compound, case, theory, result
"post-reactive complex for AlH(CH3)2 + AlCl3 → AlH(CH3)Cl + Al(CH3)Cl2 (ligand exchange, gas phase)", singlet, ωB97X-D3(BJ), d(Al–C) for the bond broken by the reaction 4.12 angstrom; MBO of the Al–C bond that breaks in the reaction 0.00; d(Al–Cl) for the bond broken by the reaction 4.07 angstrom; MBO of the Al–Cl bond that breaks in the reaction 0.00; aluminum–chlorine distance for the bond that the reaction forms 2.10 angstrom; Al–Cl Mayer BO (bond made in the reaction) 1.18
gaseous AlMe2(SiH3), name: dimethyl(silyl)aluminium, ωB97X-D3(BJ), distance from the aluminum centre to a ligand carbon atom 1.954 angstrom; Al–Si distance 2.449 angstrom; bond angle ∠(C–Al–C) 119 deg; smallest angle between Al–C and Al–Si bonds at the same Al atom 120 deg; largest carbon–aluminum–silicon bond angle 121 deg
"TS(Al(CH3)2Cl + Si2H6 → Al(SiH3)(CH3)Cl + SiH3CH3, gas-phase silylation)", singlet path, ωB97X-D3(BJ), length of the breaking Al–C bond 2.08 angstrom; Mayer bond order of the breaking Al–C bond 0.60; length of the breaking Si–Si bond 2.65 angstrom; Mayer bond order of the breaking Si-Si bond 0.55; Al-Si distance (forming bond) 2.50 angstrom; forming-bond Al-Si Mayer BO 0.48
the gas-phase ligand exchange AlH(CH3)2 + Zn(C2H5)2 → AlH(C2H5)(CH3) + Zn(C2H5)(CH3), -, ωB97X-D3(BJ), "Al-C bond length in the first product (bond formed by the reaction) 1.96 angstrom; MBO of the newly formed Al–C bond in product 1 1.02; Hirshfeld partial charge on the Al atom of the first product 0.55 e; Zn-C distance (new bond, second product) 1.94 angstrom; Zn-C Mayer BO (bond formed, product 2) 1.01; Hirshfeld charge of the zinc atom in the second product 0.48 e"